First-principles data

diffusion of the Si vacancy along the coherent interface of C54 TiSi2(001) with O-terminated α-quartz SiO2(0001), matched at 1:1 surface cells, rotated by 0.1°, SiO2 strained by -2.9% and -3.4%, with a the shortest axis and c the longest
functional: GGA-PBEsol
remark: the same calculation in r2SCAN missed its lab check; an idealized interface
energy barrier to migration along [110]: 1.50 eV
in-plane migration barrier perpendicular to [110]: 1.37 eV
excess migration barrier over bulk for the easiest direction: 0.88 eV
migration barrier in the easiest direction minus the bulk's, plus the segregation energy: -1.73 eV

reaction MnF₂(g) → MnF(g) + F(g)
functional: r²SCAN-D4//ωB97X-D3(BJ)
remark: not checked against measurements
BDE(0 K): 5.54 eV

the reaction H2* + F* → HF* + H* on Mo(110) precovered with 10.7 F per nm², 1.12 nm² cell
functional: RPBE//rev-vdW-DF2
remark: an adsorbed state may be short-lived; the layer has a lower arrangement that the search missed
E_a,rev (from separately adsorbed products): 0.83 eV

InGaZnO₄ [P2/m], zinc-site vacancy (VZn), Ga and Zn ordered in rows, charge -1, spin 1/2, about Cs symmetry, nucleus: O with 3 In at 2.20 to 2.21 Å, with the most spin
functional: HSE
remark: this charge is never the stable one
¹⁷O principal hyperfine coupling constant (smallest in magnitude): 71.4 MHz
principal component of A(¹⁷O) with the second-largest magnitude: 71.7 MHz
largest-magnitude principal value of the ¹⁷O hyperfine tensor: -298 MHz
core-polarization contribution to the ¹⁷O isotropic hyperfine coupling constant: 107 MHz

a-Ga-Zn-O (cation ratio Ga:Zn = 1:5), O atom (bonded to 4 Zn; 2.73 Å from the defect) at interstitial H (charge +1; as a hydroxyl; nearest metals Zn at 2.4 Å, Zn at 2.6 Å, Zn at 2.6 Å, Zn at 2.6 Å and Zn at 2.7 Å)
functional: r²SCAN
remark: not checked against measurements; a learned potential made the glass; without the cell's charged background, about 0.2 eV higher per unit of positive charge; with the core hole its sign may differ
O 1s XPS binding energy shift (initial-state approximation) referenced to the mean of all O sites in the defect-free film: 0.08 eV
O 1s binding energy shift in the initial-state approximation, relative to the same atom without the defect: 0.21 eV

amorphous In-Zn oxide (In:Zn = 1:1), O atom (bonded to 2 In and 2 Zn; 2.93 Å from the defect) at an O vacancy (charge +2; the missing O was bonded to 3 In; nearest metals In at 1.9 Å, In at 2.1 Å, In at 2.6 Å, Zn at 2.9 Å and Zn at 3.3 Å)
functional: LAK on r²SCAN geometries
remark: such values missed their lab check; a learned potential made the glass; the sign means little, as η is near 1
oxygen-17 quadrupolar coupling C_Q: -1.71 MHz

the hcp Re(0001) / fcc Cu(111) junction, listed from the bottom up, matched at 13:16 surface cells, strained by up to 0.8%, each crystal's close-packed rows turned from the last one's by 14°
functional: r²SCAN
remark: this method missed its lab check; an idealized interface
W_adh, Cu on Re: 3.27 J/m²

isolated neutral Ge–Hf diatomic system, lowest electronic state found, spin-unrestricted
functional: scalar-relativistic r²SCAN
⟨S**2⟩ at r = 0.8 Å: 2.01
⟨S**2⟩ at r = 0.9 Å: 2.01
⟨S**2⟩ at r = 1 Å: 2.01
⟨S**2⟩ at r = 1.1 Å: 2.01
⟨S**2⟩ at r = 1.2 Å: 2.01
⟨S**2⟩ at r = 1.3 Å: 2.01

interstitial boron at the Σ = 9 (221)[1-10] symmetrical tilt grain boundary in NiAl with the CsCl structure, one solute atom per 0.74 nm²
functional: RPBE
remark: not checked against measurements
segregation energy of the most favorable segregation site, with respect to an interstitial site in bulk NiAl (negative for binding): -1.66 eV

NH₂⁻ formation from gaseous TaCl₂(NH₂) by electron-induced ion-pair dissociation, leaving TaCl₂⁺
functional: B2GP-PLYP-D3(BJ)//ωB97X-D3(BJ)
remark: not checked against measurements; a ground state's spin is unsure
thermodynamic threshold (T = 0 K): 11.54 eV

β-Ga₂O₃, osmium substituting for gallium (OsGa), in its lowest form at each charge
functional: DD-r²SCAN
remark: the supercell may bias an open shell's anisotropy; not checked against measurements
strain derivative of the formation energy in charge state 0 under tensile biaxial strain in the (001) plane: -100 meV/%
∂E_form/∂ε for [100] uniaxial loading with free lateral relaxation, tensile strain positive, charge 0: -12 meV/%

bare α-quartz SiO2(0001), closed by siloxane bridges, band of the antisymmetric deformation of CH3 bonded to N (mixed with the antisymmetric deformation of CH3 bonded to C; scissor of CH2 bonded to C and N; 8 modes per cell) at the reacting site after the step Hf(NEtMe)4 → Hf(NEtMe)3* + NEtMe*, 1.4 nm² cell
functional: r²SCAN+rVV10
remark: such values missed their lab check in r2SCAN+rVV10; the product may have lower forms
intensity-weighted band center in the harmonic approximation: 1496 cm-1
harmonic wavenumber with deuterium substituted for hydrogen: 1073 cm-1

bare monoclinic-phase HfO₂ (-111) substrate, surface Hf atom (bonded to 6 O, and to F of the adsorbate; 1.0 Å below the adsorbate-free surface's top heavy atom; one of 2 alike) beside the adsorbed product of the step MoF6 → MoF5* + F*, coverage 0.76 per nm²
functional: PBEsol ΔSCF on r²SCAN+rVV10 geometries
remark: its lab check passed, but had no case like this; its calibration, in a metal, may not carry over; the product may have lower forms; less sure for a transition metal in a compound
Hf 4f7/2 core-level binding energy (CLBE, from the surface's pre-adsorption vacuum level, aligned to one measured peak): 21.67 eV

gas-phase reaction Al(CH2CHCH2)I2 → AlI2 + CH2CHCH2
functional: a collision-limit estimate on ωB97M-V//PBE0-D3(BJ) with Lindemann falloff
remark: not checked against measurements
log10(k_max / s⁻¹) at 300 °C in 100 Pa N₂, with k_max an upper bound on the rate constant: -6.0

amorphous indium gallium zinc oxide with an atomic ratio of In:Ga:Zn = 5:1:3, In atom (bonded to 6 O; 3.67 Å from the defect) at an O vacancy holding two H (charge 0; as two H on metals; the missing O was bonded to 3 In and 1 Zn; nearest metals In at 2.0 Å, In at 2.5 Å, Zn at 2.5 Å, In at 2.7 Å and In at 2.8 Å)
functional: LAK on r²SCAN geometries
remark: such values missed their lab check, which had only other elements; a learned potential made the glass; includes a lasting rearrangement of the glass
¹¹⁵In NQCC (C_Q): -103 MHz

the reaction AlH(CH3)* → AlH* + CH3* on Al-terminated RuAl(100)
functional: optB88-vdW//rev-vdW-DF2
remark: the same calculation in rev-vdW-DF2 missed its lab check
activation energy (E_a) relative to the adsorbed reactant state: 0.38 eV